First-principles data

Crystal & Symmetry & Case & Method & Remark & Result \\
\hline
In-doped monoclinic ZrO$_{2}$ (P21/c) with In on 12.5% of cation sites and charge-compensating vacancies on 3.12% of O sites & - & stress-free, one quasi-random Zr28In4O62 cell & HSE06 on r2SCAN+rVV10 geometries & not checked against measurements & highest filled level relative to the polar Pca21 phase's (aligned at the anions) -0.02 eV; lowest empty level relative to the polar Pca21 phase's (aligned at the anions) 0.10 eV \\
freestanding (100) film of orthorhombic TiO$_{2}$ (brookite, space group Pbca) with a thickness of 5 cation layers & - & indexed on a 9.2 × 5.4 × 5.1 Å cell, bare & one-shot HSE06 on r2SCAN+rVV10 orbitals and geometries & not checked against measurements; these methods wrongly put other TiO2 phases below rutile & energy relative to the bulk rutile (P42/mnm) phase 307.4 meV per cation; energy of the crystal that it was cut from relative to the bulk rutile (P42/mnm) phase -42.7 meV per cation \\
gas-phase dissociative electron attachment e⁻ + AlMe(iBu) → Al(iBu) + CH3⁻ & - & - & ωB97M-V//ωB97X-D3(BJ) & not checked against measurements & thermochemical threshold energy at 0 K 1.79 eV \\
zinc-blende GeSi & - & Au$_\text{Ge}$ defect, ordered model, charge -1, no free-carrier scattering & r2SCAN + T-matrix and Boltzmann transport & this method missed its lab check on dopants that give free carriers; rough, as its electronic state depends on the k-points; the real, disordered material conducts heat much less well; sensitive to a small gap between the defect's levels & threshold defect concentration (lowering the lattice thermal conductivity at 300 K by 10%) 3.7e+17 cm⁻³; threshold defect concentration (lowering the lattice thermal conductivity at 300 K by 50%) 1.1e+19 cm⁻³ \\
amorphous InGaZnO$_{4}$ quenched at 270 K/ps & - & O atom (bonded to 1 In, 1 Ga and 1 Zn; 2.70 Å from the defect) at interstitial H (charge -1; as H on metal; nearest metals Zn at 1.7 Å, In at 1.8 Å, Zn at 2.9 Å, Ga at 3.2 Å and In at 3.4 Å) & r2SCAN & such values missed their lab check; a learned potential made the glass; usually not the lowest form at this charge; includes a lasting rearrangement of the glass & quadrupole coupling C_Q of ¹⁷O 5.98 MHz; field-gradient asymmetry η 0.23 \\
Ru(dmpd)2 adsorbed on Ru(10-11) & - & dmpd: 2,4-dimethylpentadienyl & optB88-vdW//rev-vdW-DF2 & the same calculation in rev-vdW-DF2 missed its lab check & adsorption energy (negative if bound) -1.23 eV; formation energy (against Ru(s), CH4(g) and H2(g)) 12.71 eV \\
amorphous phase of In-Ga-Zn-O with 2:1:1 cation stoichiometry & - & Ga atom (bonded to 4 O; 3.99 Å from the defect) at an O vacancy holding one H (charge +1; as H on metal; the missing O was bonded to 3 In and 1 Zn; nearest metals In at 1.9 Å, In at 2.2 Å, In at 2.3 Å, Ga at 3.5 Å and Zn at 3.5 Å) & HSE06 on r2SCAN geometries & such values missed their lab check; a learned potential made the glass; includes a lasting rearrangement of the glass & quadrupole coupling C_Q of ⁷¹Ga 18.5 MHz \\
one Sb atom on suspended single-layer 1T-SnS$_{2}$ with a closest-spaced pair of V_S, one per face & - & - & r2SCAN+rVV10 & this method missed its lab check & binding energy (at its deepest site, against the free atom, positive if bound) 2.21 eV; energy relative to the free atom (at the transition state for passing through) -0.10 eV; energy relative to bulk Sb (at its deepest site) 0.58 eV; energy relative to bulk Sb (at the transition state for passing through) 2.69 eV; energy relative to an adatom on the pristine sheet (at its deepest site) -1.50 eV; energy relative to an adatom on the pristine sheet (at the transition state for passing through) 0.61 eV \\
Rh$_{2}$Si(111) slab & Pnma & outer planes as cut: Rh/Rh/Si/Si at depths of 0.0/0.2/0.3/0.5 Å, axes: 5.5 × 3.9 × 7.4 Å & RPBE//rev-vdW-DF2 & not checked against measurements & work function 4.60 eV \\
3C-SiC & F-43m & Cu on Si's site, in its lowest form at each charge & HSE06 & the spin is unsure; not checked against measurements & transition level above valence band (+1/0) 0.18 eV; pressure coefficient of the transition level's height above the valence band (+1/0) 3 meV/GPa; pressure coefficient of the transition level's depth below the conduction band (+1/0) -5 meV/GPa \\
amorphous phase of In-Ga-Zn-O with 3:1:1 cation stoichiometry & - & O atom (neighbours Ga at 1.99 Å (which has 5 O), In at 2.11 Å (6 O), In at 2.15 Å (6 O), In at 2.24 Å (6 O)), defect-free, quenched sample 4, 1 eV broadening, energy scale calibrated to ZnO's measured peak & r2SCAN with half a core hole & not checked against measurements; a learned potential made the glass & peak cross-section of the O K-edge absorption (1st of 2 peaks) 1.29 Mb; peak cross-section of the O K-edge absorption (2nd of 2 peaks) 1.09 Mb \\
baddeleyite-type HfO$_{2}$ & - & (Si$_\text{Hf}$–Sn$_\text{Hf}$) defect complex, charge 0, C1 symmetry, local vibrational mode: the 2nd highest of 3 & PBEsol at r2SCAN's lattice & its lab check passed, but had no case like this; may lie within the host's longitudinal optical band & harmonic wavenumber 824 cm-1 \\